First-principles data

Within GAM, the (010) surface of HgZnS2 (space group Cm) (9.8 Å film) is found to have an ionization energy of 5.9 eV.

Within r²SCAN, a (11-20)-oriented surface of sodium strontium oxide (Na<sub>2</sub>SrO<sub>2</sub>) (space group P-3m1) (11.2 Å thick layer) is found to have an ionization energy of 3.7 eV.

A free-standing 2D crystal of KPb<sub>2</sub>C<sub>2</sub>O<sub>6</sub>F (space group P6<sub>3</sub>/mmc) (number of layers: 2) was studied in rVV10, where its ionization energy equals 5.3 eV.

A free-standing 2D crystal of SbSe<sub>2</sub> (space group C2/m) (number of layers: 2) was studied in HSE06+D3, where its ionization energy equals 5.5 eV.

The (010) surface of Hg2Zn2S3Se (space group Cm) (10.0 Å film) was studied in WC, where its ionization energy equals 5.6 eV.

A (010)-oriented surface of barium scandium gold selenide (BaScAuSe<sub>3</sub>) (space group P2<sub>1</sub>/m) (10.2 Å thick layer) was studied in r²SCAN, where its ionization energy equals 5.1 eV.

Within vdW-DF-cx, a (010)-oriented surface of cesium sodium vanadium oxide (Cs<sub>2</sub>NaVO<sub>4</sub>) (space group P2<sub>1</sub>/m) (6.1 Å thick layer) is found to have an ionization energy of 4.3 eV.

A (110)-oriented surface of cadmium tin oxide (CdSnO<sub>2</sub>) (space group P2<sub>1</sub>/m) (8.3 Å thick layer) was studied in PBEsol, where its ionization energy equals 4.9 eV.

A sheet of SbSeCl (space group P3m1) (2 layers) was studied in LDA (remark: doubtful), where its ionization energy equals 5.2 eV.

Neutral antisite zinc on the tin sublattice (site 2 of 4) in a sheet of magnesium tin zinc oxide (MgSn<sub>4</sub>ZnO<sub>6</sub>) (supercell of 36 atoms) was studied in r²SCAN (remark: doubtful), where its ionization energy equals 5.3 eV.

Within HSE06, Pb<sub>6</sub>S<sub>2</sub>SeTe<sub>3</sub>(010) surface (space group C2/m) (6.6 Å thick layer) is found to have an ionization energy of 4.5 eV.

PbClI(100) surface (space group P4/nmm) (11.8 Å thick layer) was studied in LDA, where its ionization energy equals 6.6 eV.

The (11-20) surface of BaCuSb (space group P63/mmc) (9.1 Å film) was studied in PBEsol, where its ionization energy equals 3.4 eV.

Na<sub>2</sub>ZnPH(010) surface (space group P2<sub>1</sub>/m) (9.9 Å thick layer) was studied in vdW-DF3-opt1, where its ionization energy equals 4.2 eV.

The (110) surface of MgZn2O3 (space group C2221) (12.9 Å film) was studied in LDA, where its ionization energy equals 6.4 eV.

CdSnAsSb(11-20) surface (space group R3m) (4.4 Å thick layer) was studied in PBEsol, where its ionization energy equals 5.0 eV.

Within r²SCAN, a (010)-oriented surface of calcium phosphide (CaP<sub>4</sub>) (space group P2<sub>1</sub>/c) (10.3 Å thick layer) is found to have an ionization energy of 4.7 eV.

Within r²SCAN, a (010)-oriented surface of uranium titanium oxide (UTi<sub>2</sub>O<sub>6</sub>) (space group C2/m) (7.5 Å thick layer) is found to have an ionization energy of 3.8 eV.

Within r²SCAN+D4, a (110)-oriented surface of francium thallium chloride (FrTlCl<sub>3</sub>) (space group Fm-3m) (11.7 Å thick layer) is found to have an ionization energy of 6.2 eV.

half-Heusler ZrPdGe(110) surface (4.3 Å thick layer) was studied in r²SCAN, where its ionization energy equals 4.0 eV.

CsIBr<sub>2</sub>(10-10) surface (space group R-3m) (7.4 Å thick layer) was studied in r²SCAN, where its ionization energy equals 6.2 eV.

Sr<sub>4</sub>BiTe<sub>2</sub>Br(100) surface (space group I4/mmm) (16.4 Å thick layer) was studied in HISS+SOC, where its ionization energy equals 3.6 eV.

B<sub>4</sub>CO<sub>4</sub>(110) surface (space group I-4) (8.1 Å thick layer) was studied in r²SCAN+D4, where its ionization energy equals 7.2 eV.

Ga<sub>3</sub>Al<sub>2</sub>N<sub>2</sub>P<sub>3</sub>(010) surface (space group Cm) (3.6 Å thick layer) was studied in HISS, where its ionization energy equals 6.6 eV.